the Boltzmann equation for a metal (r2SCAN, scaled by Ziman's formula, with PBEsol's spin-orbit correction) predicts that BeHfB in P-6m2, No. 187 (spin-orbit: if heavy) has a phonon-limited resistivity at 77 K by Ziman's formula in r2SCAN, with any correction for spin-orbit coupling of 1.09 μΩ cm.
PBEsol predicts that CoMgGe in P4/nmm, No. 129 has a net magnetic moment of 0.0 μB per atom.